Computed values

SevenNet-0 (machine-learned potential) gives tetragonal AlSr2O4 (space group #139) a formation energy of -2.70 eV/atom.
optB86b-vdW predicts that Mg2TaPt3 (space group P4/mmm) (remark: doubtful: it includes the strain energy of another functional's geometry) has a formation energy of -0.78 eV/atom.
DFT-HSE06 predicts that K2NiF4-type Ca2SiO4 (+2% biaxial strain in the (100) plane, other dimensions held) (remark: without LO-TO splitting) has a highest zone-center phonon of 729 cm-1.
DFT-PBEsol gives orthorhombic NiCoGe2 (space group #26) an electron-phonon coupling constant λ of 0.318 and an electrons' mean free path at 300 K of 4.427 nm.
AM05 gives rhombohedral Pd3Mo (space group #166) (+6.75% shear strain between [1-100] and [11-20]) a density of states within about 0.2 eV of the Fermi level of 0.989 states/eV per atom and a mean Fermi velocity of 3.992 10⁵ m/s.
DFT-HSE06 gives monoclinic ordered Zn0.5Cd0.5Ga2O4 (space group #12) a mean distance from Zn to its 6 nearest neighbours of 2.106 Å and a mean distance from Cd to its 6 nearest neighbours of 2.203 Å.
SevenNet-0 (machine-learned potential) gives rhombohedral AlPdO2 (space group #166) an elastic constant C44 of 44.07 GPa, a Poisson's ratio (Hill average) of 0.328, a longitudinal speed of sound in a polycrystal of 6.931 km/s, a transverse speed of sound in a polycrystal of 3.508 km/s and an elastic Debye temperature of 529.8 K.
PET-MAD-S 1.6 (machine-learned potential) predicts that tetragonal Cs5HBr4 (space group #87) has a formation energy of -1.74 eV/atom.
MACE-MPA-0 (machine-learned potential) gives orthorhombic Cd2LaCaSi2 (space group #44) (remark: doubtful: the cell and its end members may not have kept one structure) an energy of mixing from LaCdSi and CaCdSi in the P63/mmc structure of 4.329 meV/atom.
HISS predicts that Ta5V (space group Cmmm) has a volume of 17.4 Å³/atom.
rMS-RPBEl gives tetragonal Cs2SeF2Cl4 (space group #139) a theoretical band gap of 3.07 eV.
DFT-r2SCAN gives orthorhombic MnMoNbTa (space group #44) a density of states within about 0.4 eV of the Fermi level of 0.648 states/eV per atom.